C5H4N2O2 (P21/m) (at 2 GPa) was studied in HSE06+D3(BJ), where its calculated direct gap Eg,dir equals 4.292 eV.
Within HSE, RbYBiH (R3m) is found to have a calculated direct gap Eg,dir of 2.333 eV.